First-principles data

[HISS] MnGa2O4(010) slab (space group C2/m), 7.5 Å film (remark: not the ground state): theoretical band gap = 3.32 eV